Computed values

Crystal; Space group; System; Method; Result
Cd4SnTe5; R-3m; -; PET-OMat-S (machine-learned potential); formation energy -0.3 eV per atom
Fe3CoPd2Ni6; P4mm; +1% biaxial strain in the (110) plane; PBEsol; "density of states within about 0.4 eV of the Fermi level 0.852 states/eV per atom; spin polarisation near the Fermi level -57.33 %; largest spin moment on one atom 2.993 μB; energy relative to the unstrained cell 3.091 meV/atom; mean in-plane stress, positive in tension 4.260 GPa"